- aqueous [Ru(NH2OH)2(H2O)4]³⁺, octahedral, doublet, ligand bound by 1 O on N and 1 amine N, protonated at O on N and amine N; ligand, in any protonation state: hydroxylamine: B3LYP-D4/C-PCM with 12 explicit outer waters mean bond length from Ru to the ligand's O on N 1.963 Å, mean bond length from Ru to the ligand's amine N 2.075 Å, mean bond length from Ru to water 2.085 Å, number of hydrogen bonds donated to the outer waters 12, number of hydrogen bonds accepted from the outer waters 3
- aqueous conversion of [Hf(HPO4)(OH)2(H2O)3] (pentagonal bipyramidal, singlet, ligand bound by 2 phosphoryl O, protonated at phosphoryl O) to [Hf(HPO4)(OH)2(H2O)3] (octahedral, singlet, ligand bound by 1 phosphoryl O, protonated at phosphoryl O), ligand, in any protonation state: phosphate: r²SCAN-D4/SMD//B3LYP-D4 with no outer waters (remark: not checked against measurements) standard Gibbs energy change at 25 °C 5.1 kJ/mol